rev-vdW-DF2 with HSE06 band edges gives the K$_\text{i}$ defect in cubic GaAs (atoms exchanged with reservoirs of the pure elements) (remark: a lower state may be missing; not checked against measurements) a formation energy (E$_F$ = E$_g$/2) of 2.31 eV and a defect charge state q (E$_F$ at midgap) of 1 e.
PBEsol on r2SCAN+rVV10 geometries gives a Pca2_1 HfO$_2$ (001) slab in vacuum (4 cation layers) (c-axis polarization, 2 H$_2$O added to each side of the slab, in-plane cell area 26 Å²) (remark: not checked against measurements) a relative energy of the parent bulk polymorph, referenced to bulk monoclinic P21/c of 60.0 meV per cation.
PBEsol predicts that Mg3Sn (space group P63/mmc) (r2SCAN structure) has a (ρ₀λ)_a, constant mean free path of 11.5 ×10⁻¹⁶ Ω m², a ρλ along the c axis at constant λ of 9.50 ×10⁻¹⁶ Ω m² and a ρλ product (constant mean free path, from the direction-averaged conductivity) of 10.7 ×10⁻¹⁶ Ω m².
r2SCAN+rVV10 gives the reaction O-H* + Ru(EtCp)2 → O-Ru(EtCp)* + EtCpH (Ru(EtCp)2 = bis(ethylcyclopentadienyl)ruthenium) at a full inhibitor layer of butanethiol (bound by BuSH + OH* → C4H9S* + H2O; 5.2 per nm²), less one molecule per cell, on amorphous InGaZnO4 with 6.9 OH per nm² (1.16 nm² cell) (remark: a spectator ligand has slipped on or left its metal; one patch of a glass that a learned potential made; the reference layer relaxed to a lower form; the slab has a lower form) a H–C distance of the forming or breaking bond in the activated complex of 1.14 angstrom, a Ru–O distance of the forming or breaking bond in the activated complex of 3.28 angstrom, an O–H distance of the forming or breaking bond in the activated complex of 1.76 angstrom, a reacting Ru-C distance at the transition state, shortest of 5 of 2.15 angstrom and a longest of 5 reacting Ru–C distances in the TS geometry of 2.37 angstrom.
scalar-relativistic CCSD(T) gives a pair of neutral Br and Hg atoms in vacuum (lowest-energy state found, zero impact parameter, as a function of c.m. collision energy) (remark: not checked against measurements) a minimum internuclear distance at a collision energy of 1 eV of 2.070 angstrom, a minimum internuclear distance at a collision energy of 3 eV of 1.933 angstrom, a minimum internuclear distance at a collision energy of 10 eV of 1.714 angstrom, a minimum internuclear distance at a collision energy of 30 eV of 1.472 angstrom, a minimum internuclear distance at a collision energy of 100 eV of 1.193 angstrom and a minimum internuclear distance at a collision energy of 300 eV of 0.952 angstrom.
PBEsol on r2SCAN geometries gives an Cu atom inserted into amorphous Y$_2$Si$_2$O$_7$ (charge q = +1, average of all cells) (remark: not checked against measurements; a learned potential made the glass) an energy barrier to migrate 10 Å from the most stable site of 1.46 eV.
LAK on r2SCAN geometries predicts that a Ga atom (bonded to 5 O at 1.87 to 2.03 Å) in amorphous phase of In-Ga-Zn-O with 2:3:1 cation stoichiometry (quenched structure 1, no defects) (remark: such values missed their lab check; a learned potential made the glass) has a ⁷¹Ga QCC (C_Q) of 27.6 MHz.
r2SCAN-D4/SMD//B3LYP-D4 predicts that aqueous Si–N bond cleavage in Si(NH$_2$)$_3$-N(SiH$_3$)$_2$ (Si3N4 cluster model) by H2O with the assistance of NH$_3$ (associative pathway, 3 additional explicit waters, etchant concentration 1 mol/L) (remark: this method missed its lab check) has a ΔG‡ of TS4 (H transfer) measured from the separated reactants at 25 °C of 38.9 kJ mol⁻¹, a Gibbs free energy of the fourth intermediate (adduct) relative to the separated reactants at 25 °C of 36.7 kJ mol⁻¹, a ΔG(TS5, Si-N breaking) at 25 °C relative to separated reactants of 38.3 kJ mol⁻¹ and a free energy of the product complex with respect to the isolated reactants at 25 °C of -44.1 kJ mol⁻¹.
harmonic transition-state theory on RPBE//rev-vdW-DF2 gives the reaction Ir(acac)(CO)2* → Ir(CO)2* + acac* on Ir(111) precovered with 2.5 acac per nm² (1.61 nm² cell, acac: acetylacetonate) (remark: DFT didn't follow the whole path; may be too fast, as any rise to the separated fragments isn't counted; the reactant is unbound in this method, so this means little) a log10 of the forward rate constant in s⁻¹ at 200 °C of -10.5, a log10 of the forward rate constant in s⁻¹ at 300 °C of -6.5 and a log10 of the forward rate constant in s⁻¹ at 400 °C of -3.7.
r2SCAN-D4//ωB97X-D3(BJ) predicts that gas-phase negative ion formation via e⁻ + HfCl$_2$I → HfClI + Cl⁻ (remark: not checked against measurements) has a thermochemical threshold at 0 K of 1.85 eV.
TASK predicts that ZrSi2 (space group Cmcm) (remark: not checked against measurements) has a (ρ₀λ)_a, constant mean free path of 23.0 ×10⁻¹⁶ Ω m², a b-axis ρ₀λ figure of merit in the constant-mean-free-path approximation of 43.0 ×10⁻¹⁶ Ω m², a ρλ along the c axis at constant λ of 18.6 ×10⁻¹⁶ Ω m² and a (ρ₀λ)_avg, average over transport directions, constant mean free path of 24.9 ×10⁻¹⁶ Ω m².
LAK on r2SCAN geometries gives an O atom (bonded to 2 In and 2 Zn; 2.84 Å from the defect) at an O vacancy holding one H (charge +1; as H on metal; the missing O was bonded to 1 In and 3 Zn; nearest metals Zn at 1.9 Å, Zn at 1.9 Å, Zn at 2.5 Å, In at 2.7 Å and In at 3.3 Å) in amorphous ternary oxide containing indium and zinc in a mole ratio of 1 to 3 (remark: such values missed their lab check; a learned potential made the glass; the structure isn't a minimum in HSE06) a nuclear quadrupole coupling constant C_Q of ¹⁷O of -1.99 MHz.